DFT results

[detailed balance with unit sticking on optB88-vdW//rev-vdW-DF2] NiI₂ on (010)-oriented NiSi with a mixed Ni/Si terminating layer (crystal axes chosen so that b < a < c) (remark: the same calculation in rev-vdW-DF2 missed its lab check on binding energies): log10 k_des(200 °C) in s⁻¹ = -27.6, log10 k_des(300 °C) in s⁻¹ = -19.7, log10 k_des(400 °C) in s⁻¹ = -14.2
[detailed balance with unit sticking on r2SCAN+rVV10//rev-vdW-DF2] SiCl3F adsorbed on Si/Ti-terminated C54-TiSi2(131) (axes a < b < c) (remark: the same calculation in rev-vdW-DF2 missed its lab check on binding energies): log10 k_des(200 °C) in s⁻¹ = 8.5, log10 k_des(300 °C) in s⁻¹ = 9.8, log10 k_des(400 °C) in s⁻¹ = 10.7
[detailed balance with unit sticking on rev-vdW-DF2] surface-bound CH₃CCH on aluminum-terminated NiAl(100) (remark: this method missed its lab check on binding energies): log10 k_des(200 °C) in s⁻¹ = -12.7, log10 k_des(300 °C) in s⁻¹ = -7.4, log10 k_des(400 °C) in s⁻¹ = -3.8
[detailed balance with unit sticking on RPBE//rev-vdW-DF2] CO₂ adsorbed on the Si-terminated HfSi(210) surface (b < c < a) (remark: the same calculation in rev-vdW-DF2 missed its lab check on binding energies): log10 k_des(200 °C) in s⁻¹ = 10.5, log10 k_des(300 °C) in s⁻¹ = 11.5, log10 k_des(400 °C) in s⁻¹ = 12.2
[detailed balance with unit sticking on r2SCAN+rVV10//rev-vdW-DF2] SiF2I2 adsorbed on Co/Si-terminated CoSi2(110) (remark: the same calculation in rev-vdW-DF2 missed its lab check on binding energies): log10 k_des(200 °C) in s⁻¹ = 8.1, log10 k_des(300 °C) in s⁻¹ = 9.6, log10 k_des(400 °C) in s⁻¹ = 10.6
[detailed balance with unit sticking on optB88-vdW//rev-vdW-DF2] Al(N(CH3)2)2(CH3) adsorbed on Al-terminated γ-TiAl(110) (remark: the same calculation in rev-vdW-DF2 missed its lab check on binding energies): log10 k_des(300 °C) in s⁻¹ = -2.6, log10 k_des(400 °C) in s⁻¹ = 0.8
[detailed balance with unit sticking on rev-vdW-DF2] cyclo-CH₂CH₂CH₂CH₂CH₂ adsorption structure on RuAl(110) with Al/Ru surface termination (remark: this method missed its lab check on binding energies): log10 k_des(200 °C) in s⁻¹ = 8.8, log10 k_des(300 °C) in s⁻¹ = 10.1, log10 k_des(400 °C) in s⁻¹ = 11.0
[detailed balance with unit sticking on r2SCAN+rVV10//rev-vdW-DF2] AlH3(N(CH3)3) adsorbed on Al/Cu-terminated η2-CuAl(001) (axes b < c < a) (remark: the same calculation in rev-vdW-DF2 missed its lab check on binding energies): log10 k_des(200 °C) in s⁻¹ = -7.4, log10 k_des(300 °C) in s⁻¹ = -3.0, log10 k_des(400 °C) in s⁻¹ = 0.1
[detailed balance with unit sticking on rev-vdW-DF2] H₂O₂(ads) on Pt(111) (remark: this method missed its lab check on binding energies; some starts fell apart, so it may be short-lived): log10 k_des(200 °C) in s⁻¹ = 10.6, log10 k_des(300 °C) in s⁻¹ = 11.4, log10 k_des(400 °C) in s⁻¹ = 11.9
[detailed balance with unit sticking on rev-vdW-DF2] CH₂CF₂(ads) on Rh(100) (remark: this method missed its lab check on binding energies): log10 k_des(200 °C) in s⁻¹ = 2.3, log10 k_des(300 °C) in s⁻¹ = 4.8, log10 k_des(400 °C) in s⁻¹ = 6.5
[detailed balance with unit sticking on RPBE//rev-vdW-DF2] Ta(CH₃O)₅ adsorbed on the N-terminated (101̄1) surface of ε-TaN (remark: the same calculation in rev-vdW-DF2 missed its lab check on binding energies; some starts fell apart, so it may be short-lived): log10 k_des(200 °C) in s⁻¹ = 1.2, log10 k_des(300 °C) in s⁻¹ = 4.9, log10 k_des(400 °C) in s⁻¹ = 7.4
[detailed balance with unit sticking on r2SCAN+rVV10//rev-vdW-DF2] adsorbed HfBr₄ on Hf/N-terminated HfN(100) (remark: the same calculation in rev-vdW-DF2 missed its lab check on binding energies): log10 k_des(200 °C) in s⁻¹ = -35.9, log10 k_des(300 °C) in s⁻¹ = -26.5, log10 k_des(400 °C) in s⁻¹ = -19.9
[detailed balance with unit sticking on rev-vdW-DF2] c-CH(CH₂CH₃)CH₂CH₂CH₂CH₂/Ir(100) (remark: this method missed its lab check on binding energies): log10 k_des(200 °C) in s⁻¹ = 6.7, log10 k_des(300 °C) in s⁻¹ = 8.5, log10 k_des(400 °C) in s⁻¹ = 9.7
[detailed balance with unit sticking on rev-vdW-DF2] Al(CH₃CH(CH₂)CH₃)2Br on D023-ZrAl₃(110), Al-terminated (remark: this method missed its lab check on binding energies; some starts fell apart, so it may be short-lived): log10 k_des(200 °C) in s⁻¹ = 1.0, log10 k_des(300 °C) in s⁻¹ = 4.1, log10 k_des(400 °C) in s⁻¹ = 6.3
[detailed balance with unit sticking on r2SCAN+rVV10//rev-vdW-DF2] surface-bound AlH₃ on aluminum-terminated Ni₂Al₃(101̄1) (remark: the same calculation in rev-vdW-DF2 missed its lab check on binding energies): log10 k_des(200 °C) in s⁻¹ = -10.7, log10 k_des(300 °C) in s⁻¹ = -5.9, log10 k_des(400 °C) in s⁻¹ = -2.5
[detailed balance with unit sticking on r2SCAN+rVV10//rev-vdW-DF2] SiBr₃Cl on the Sc/Si-terminated ScSi(010) surface (c < a < b setting) (remark: the same calculation in rev-vdW-DF2 missed its lab check on binding energies): log10 k_des(200 °C) in s⁻¹ = -16.5, log10 k_des(300 °C) in s⁻¹ = -10.9, log10 k_des(400 °C) in s⁻¹ = -7.0
[detailed balance with unit sticking on rev-vdW-DF2] HCHO adsorbed on Al/Cu-terminated θ-CuAl2(101) (remark: this method missed its lab check on binding energies): log10 k_des(200 °C) in s⁻¹ = 1.1, log10 k_des(300 °C) in s⁻¹ = 3.9, log10 k_des(400 °C) in s⁻¹ = 5.9
[detailed balance with unit sticking on rev-vdW-DF2] cyclo[CH2CH2CH2CHCH] adsorbed on Mo/N-terminated β-Mo2N(001) (remark: this method missed its lab check on binding energies): log10 k_des(200 °C) in s⁻¹ = 0.6, log10 k_des(300 °C) in s⁻¹ = 3.7, log10 k_des(400 °C) in s⁻¹ = 5.8